With rev-vdW-DF2, we obtain for the dissociation of adsorbed CH₂NH into adsorbed CH₂N and H on the Al/Ni-terminated NiAl(110) surface a stretched N-H bond length in the TS geometry (bond breaking) of 1.49 Å, an imaginary frequency of the transition state (magnitude, rigid slab) of 1056 1/cm, a net atomic Bader charges summed over the adsorbate in the transition state of -0.86 e and a ΔZPE‡ (forward) of -0.18 eV.
With HSE06 on r2SCAN geometries, we obtain for an O atom (bonded to 3 In and 2 Zn; 3.64 Å from the defect) at interstitial H (charge +1; as a hydroxyl; nearest metals Zn at 2.4 Å, Zn at 2.5 Å, Ga at 2.6 Å, In at 2.8 Å and Zn at 2.8 Å) in amorphous InGaZnO4 (cooled at 270 K/ps) (remark: such values missed their lab check; a learned potential made the glass; includes a lasting rearrangement of the glass) a C_Q (e²qQ/h) of ¹⁷O of 1.84 MHz.
Calculations on Ga_Dy in cubic Dy₂O₃ (on the 8a site with 6 O neighbours at a mean 2.28 Å, with the pure elements as reservoirs) with HSE (remark: the guest's 4f shell is frozen; not checked against measurements) yield a formation energy with the Fermi level at midgap of 5.16 eV, a ground-state defect charge for EF − EV = Eg/2 of 0.00 e, a formation energy at the VBM for charge state +2 of 3.96 eV, a formation energy at the VBM for charge state 0 of 5.16 eV and a formation energy at the VBM for charge state -2 of 14.85 eV.
With one-shot HSE06 on r2SCAN+rVV10 orbitals and geometries, we obtain for the 6-cation-layer brookite TiO₂(001) slab in vacuum (indexed on a 9.2 × 5.4 × 5.1 Å cell, with 2 NH3 taken up on each face per 50 Å² cell) (remark: not checked against measurements; sensitive to the arrangement of H; one-shot gaps come out too wide in this compound; the k-mesh can miss a band edge) an Eea relative to the bulk conduction-band edge (mean of both sides) of 2.61 eV.
Calculations on an In atom (neighbours O at 2.08, 2.16, 2.17, 2.21 and 2.26 Å; H at 1.98 Å; nearest metal In at 3.30 Å; 1.98 Å from the defect) at an O vacancy holding one H (charge +1; as H on metal; the missing O was bonded to 3 In; nearest metals In at 2.0 Å, In at 2.2 Å, In at 2.5 Å, In at 3.2 Å and In at 3.7 Å) in In₂O₃ in the amorphous phase with LAK ΔSCF on r2SCAN geometries (remark: not checked against measurements; a learned potential made the glass; without the cell's charged background, about 0.2 eV higher per unit of positive charge) yield an In 3d XPS binding energy shift vs. the mean over In atoms in the defect-free film of -0.16 eV.
Calculations on Al(C₂H₅)F₂/CoAl(110) with mixed Al/Co termination with detailed balance with unit sticking on optB88-vdW//rev-vdW-DF2 (remark: the same calculation in rev-vdW-DF2 missed its lab check on binding energies) yield a log10(k_des/s⁻¹) at 200 °C of -1.0, a log10(k_des/s⁻¹) at 300 °C of 2.3 and a log10(k_des/s⁻¹) at 400 °C of 4.5.
Calculations on butylphosphonic acid adsorbed on OH-terminated a-WO₃ (4.1 OH/nm²) as a model for tungsten native oxide (1.46 nm² cell) with optB88-vdW//r2SCAN+rVV10 (remark: not checked against measurements; one patch of a glass that a learned potential made) yield an E_ads of the molecule (negative = bound) of -1.75 eV.
Calculations on the Fᵢ–Au_Si pair in diamond cubic Si (charge 0, spin 1, about Cs symmetry, nucleus: Si with 4 Si at 2.35 to 2.37 Å, 3.83 Å from the atom with the most spin, mean of 2 alike) with HSE (remark: the ground state is unsure) yield a Voronoi atomic spin population ρ of 0.010 electrons, a s contribution to the site's PAW-sphere spin magnetisation of 0.002 electrons, an integrated p spin density inside the atomic PAW sphere of 0.001 electrons and an atomic d spin population ρd (PAW sphere) of 0.001 electrons.
With r²SCAN, we obtain for an O atom (bonded to 3 In and 1 Ga at 1.88 to 2.39 Å) in amorphous InGaZnO_x (In/Ga/Zn molar ratio 2/1/1) (defect-free, quenched sample 5) (remark: such values missed their lab check; a learned potential made the glass; the sign means little, as η is near 1) a C_Q (e²qQ/h) of ¹⁷O of -1.39 MHz and an EFG asymmetry parameter η of 0.96.
With RPBE//rev-vdW-DF2, we obtain for the reaction BBB* → B2* + B* on Al/Ir-terminated IrAl(110) (remark: not checked against measurements) a reaction energy with each species adsorbed separately of 0.35 eV.
With CCSD(T)//ωB97X-D3(BJ), we obtain for the gas-phase dissociative ionization e⁻ + B(NHMe)3 → B(NHMe)2 + NHMe⁺ (rearranged) + 2 e⁻ (remark: not checked against measurements) a thermochemical threshold Eth(0 K) of 11.02 eV.
Calculations on the reaction Ni(iPr-amd)2(g) + 2 SiH3CH3(g) → NiSi2(s) + 2 CH3CH(CH3)NC(CH3)NC(CH3)CH3(g) + 3 H2(g) + 2 CH4(g) (iPr-amd: N,N'-diisopropylacetamidinate) with ωB97M(2) with measured sublimation enthalpies and rev-vdW-DF2's formation energy of the solid (remark: the same calculation in ωB97M-V missed its lab check) yield a reaction enthalpy at 298 K of -0.91 eV.
With RPBE//r2SCAN+rVV10, we obtain for the reaction O-SiHCl2* + H2O → O-SiHCl(OH)* + HCl (co-reactant's ligand exchange; following O-H* + SiHCl3 → O-SiHCl2* + HCl; the grafted Si is bonded to one O of the surface) on amorphous SiO₂ surface with an OH density of 4.1 nm⁻² (1.45 nm² cell) (remark: r2SCAN+rVV10 missed its lab check on barriers; one patch of a glass that a learned potential made) an Ea from the adsorbed state of 0.58 eV, a ΔE‡ measured from the infinitely separated reactants of 0.42 eV, a reverse barrier from the adsorbed products of 0.70 eV and a maximum uphill energy along the full pathway through desorption, from any state to any later one of 0.79 eV.
Calculations on the reaction Mo(cht)(CO)3 → Mo(cht)(CO)2* + CO* (Mo(cht)(CO)3 = tricarbonyl(cycloheptatriene)molybdenum) at a full inhibitor layer of butylphosphonic acid (bound by BuPO3H2 → PC4H10O3* + ½ H2; 5.9 per nm²) on bare (110) face of molybdenum (1.54 nm² cell, gas at 10 Pa) with transition-state theory on optB88-vdW//r2SCAN+rVV10 (remark: not checked against measurements; a structure isn't fully relaxed; a surface atom is drawn up, over an unknown barrier; from a constrained structure, not a true saddle; the final products' energy is unknown; with estimated vibrations) yield a lg(r_net / s⁻¹) per site, competing pathways excluded, T = 150 °C of -65.1, a lg(r_net / s⁻¹) per site, competing pathways excluded, T = 250 °C of -53.5 and a lg(r_net / s⁻¹) per site, competing pathways excluded, T = 350 °C of -45.6.
Calculations on the reaction HBr(g) → Br(surface) + 1/2 H2(g) on Br/Cu(110) with 11.2 Br atoms nm⁻² adsorbed on the originally clean surface (0.72 nm² cell) with rev-vdW-DF2//r2SCAN+rVV10 (remark: r2SCAN+rVV10 missed its lab check; a rebuilt layer, which a real surface needn't reach) yield a mean energy of reaction for building up this coverage from zero of -1.04 eV.
Calculations on hydroxylated wurtzite ZnO(0001) bearing 5.6 μ-OH per nm², after Cl replaced 3.7 OH per nm² (1.08 nm² cell) with r2SCAN+rVV10 (remark: the polar slab has an unscreened field) yield a shift of the vacuum level from the unmodified surface, relative to the potential deep in the slab of 2.34 eV.